DFT results

1. IrSb (P63/mmc), (11-20) surface, 10.0 Å film: r²SCAN density of states within about 0.2 eV of the Fermi level 0.452 states/eV per atom
2. AsC2SiTi4 (P-6m2, No. 187): r²SCAN density of states within about 0.2 eV of the Fermi level 0.398 states/eV per atom
3. Hf3RuZn2, (110) slab, roughly 9 Å in thickness, outermost Ru sites occupied by Os: r²SCAN density of states within about 0.2 eV of the Fermi level 0.665 states/eV per atom
4. CoGeSc, (10-10) slab, slab thickness of about 11 Å, surface indexed in the ordered cell: HSE06 density of states within about 0.2 eV of the Fermi level 0.450 states/eV per atom
5. Hf3Zn2 (P4/mmm), (110) surface, 9.1 Å film: HSE06 density of states within about 0.2 eV of the Fermi level 0.671 states/eV per atom
6. AgCuMg (P4/nmm, No. 129), (100) surface, 7.6 Å slab: LDA density of states within about 0.2 eV of the Fermi level 0.341 states/eV per atom
7. TaNbVW (F-43m), (110) surface, 9.0 Å film: r²SCAN density of states within about 0.2 eV of the Fermi level 1.120 states/eV per atom
8. C2Hf4SeSn (P-6m2, No. 187): r²SCAN density of states within about 0.2 eV of the Fermi level 0.300 states/eV per atom
9. hcp Ba, (0001) surface, 3.6 Å slab: r2SCAN+D3(BJ) density of states within about 0.2 eV of the Fermi level 4.726 states/eV per atom
10. C4MoTi2V (R3m, No. 160), (11-20) surface, 7.5 Å slab: LDA density of states within about 0.2 eV of the Fermi level 0.453 states/eV per atom
11. CaPd2InGa, (100) film, about 9 Å thick (on the ordered crystal's own axes), with Al for the outermost Ga: r²SCAN density of states within about 0.2 eV of the Fermi level 0.475 states/eV per atom
12. HfPt8 (I4/mmm), (100) surface, 16.8 Å film: HSE06 density of states within about 0.2 eV of the Fermi level 0.696 states/eV per atom
13. CoGeMgRu (F-43m, No. 216): HSE06 density of states within about 0.2 eV of the Fermi level 0.257 states/eV per atom, mean Fermi velocity 8.651 10⁵ m/s
14. AuAl (Pnma), (010) surface, 8.8 Å film: r2SCAN+SOC (remark: doubtful) density of states within about 0.2 eV of the Fermi level 0.233 states/eV per atom
15. Rh3Ru (P4/mmm, No. 123): PBEsol density of states within about 0.2 eV of the Fermi level 1.170 states/eV per atom, mean Fermi velocity 4.991 10⁵ m/s
16. AuBi2Ca (P4/nmm, No. 129): r2SCAN+SOC density of states within about 0.2 eV of the Fermi level 0.487 states/eV per atom
17. Bi2InTi5 (I4/mcm, No. 140), (101) surface, 12.0 Å slab: r²SCAN density of states within about 0.2 eV of the Fermi level 1.105 states/eV per atom
18. CrV3W (C2/m, No. 12), (110) surface, 8.7 Å slab: HSE06 density of states within about 0.2 eV of the Fermi level 0.650 states/eV per atom
19. Ge2NbRu3 (P4/mmm, No. 123), (101) surface, 5.7 Å slab: r²SCAN density of states within about 0.2 eV of the Fermi level 0.676 states/eV per atom
20. S4V3 (C2/m, No. 12), (110) surface, 15.3 Å slab: PBEsol (remark: not the ground state) density of states within about 0.2 eV of the Fermi level 0.622 states/eV per atom, spin polarisation near the Fermi level 18.76 %, largest spin moment on one atom 1.336 μB
21. GeHfS (P4/nmm, No. 129), (100) surface, 9.0 Å slab: HSE06 density of states within about 0.2 eV of the Fermi level 0.222 states/eV per atom
22. CoSe2, (001) film, about 10 Å thick, with S for the outermost Se: MS-B86bl density of states within about 0.2 eV of the Fermi level 0.444 states/eV per atom, spin polarisation near the Fermi level 12.10 %, largest spin moment on one atom 0.613 μB
23. BaGa4Ir2Pd (R-3m, No. 166), (11-20) surface, 6.4 Å slab: HSE06 (remark: doubtful) density of states within about 0.2 eV of the Fermi level 0.424 states/eV per atom
24. LuLaO2 (R-3m), (11-20) surface, 5.1 Å film: HSE06 density of states within about 0.2 eV of the Fermi level 0.332 states/eV per atom
25. Mg2Pt (I4/mcm, No. 140), (101) surface, 10.5 Å slab: PBEsol (remark: doubtful) density of states within about 0.2 eV of the Fermi level 0.415 states/eV per atom
26. In2Rh2Sn (P4/mbm, No. 127), (101) surface, 11.4 Å slab: r²SCAN density of states within about 0.2 eV of the Fermi level 0.478 states/eV per atom
27. GaSnTe (R-3m, No. 166), two-dimensional (2D) nanosheet, 1-layer-thick film: vdW-DF-cx density of states within about 0.2 eV of the Fermi level 0.116 states/eV per atom
28. RuGeSi (P4/nmm), (001) surface, 10.7 Å film: HSE06 (remark: doubtful) density of states within about 0.2 eV of the Fermi level 0.247 states/eV per atom
29. CuGaNiRh (F-43m, No. 216): HISS density of states within about 0.2 eV of the Fermi level 0.181 states/eV per atom, mean Fermi velocity 8.898 10⁵ m/s
30. IrMn2Si (F-43m, No. 216): PBEsol density of states within about 0.2 eV of the Fermi level 0.684 states/eV per atom, mean Fermi velocity 2.149 10⁵ m/s, spin polarisation near the Fermi level 96.76 %, shear modulus (Hill average) 110.4 GPa, Young's modulus (Hill average) 290.7 GPa, elastic constant C11 362.9 GPa
31. Ag2Cu3 (I4/mmm, No. 139), (001) surface, 8.7 Å slab: r2SCAN+SOC density of states within about 0.2 eV of the Fermi level 0.289 states/eV per atom
32. Ba2O4Ta (I4/mmm, No. 139), (001) surface, 13.3 Å slab: PBEsol density of states within about 0.2 eV of the Fermi level 0.369 states/eV per atom